Computed values

Compound; Method; Remark; Result
iodine adatom on a free-standing trigonal-prismatic (2H) WS2 monolayer; HSE06; not checked against measurements; formation energy for q = 0 with μ_I = E(bulk I) 0.90 eV
substitutional Sn on the Mo site in freestanding 2H-MoSe2 monolayer; r2SCAN+rVV10; not checked against measurements; formation energy when neutral (from α-Sn and bcc Mo) 4.31 eV